First-principles data

Sb₂Te₃, primary knock-on tellurium atom, tetradymite structure, recoiling atom with 6 Sb bonds, 140-atom supercell, 0 K, at the r2SCAN+rVV10 lattice, about 3° off the direction of one bond, heading into that neighbour, 3° from the nearest bond, 132° from the c axis, trajectory line 0.2 Å from the Sb atom 3.2 Å ahead, single trajectory, PKA energy 9.09 eV; r2SCAN molecular dynamics; kinetic energy of the struck atom (at 881.56 fs) 0.01 eV